Computed values

- a-Ga-Zn-O (cation ratio Ga:Zn = 5:1), 12 Zn atoms, defect-free, quenched sample 5: r²SCAN (remark: not checked against measurements; a learned potential made the glass) initial-state ΔBE(Zn 1s), avg. of the 10 atoms bonded to 4 O vs. avg. of all Zn -0.02 eV
- a-Ga-Zn-O (cation ratio Ga:Zn = 1:2), 48 Zn atoms, defect-free, quenched sample 4: r²SCAN (remark: not checked against measurements; a learned potential made the glass) initial-state ΔBE(Zn 1s), avg. of the 4 atoms bonded to 3 O vs. avg. of all Zn 0.72 eV, initial-state ΔBE(Zn 1s), avg. of the 36 atoms bonded to 4 O vs. avg. of all Zn -0.03 eV, initial-state ΔBE(Zn 1s), avg. of the 8 atoms bonded to 5 O vs. avg. of all Zn -0.23 eV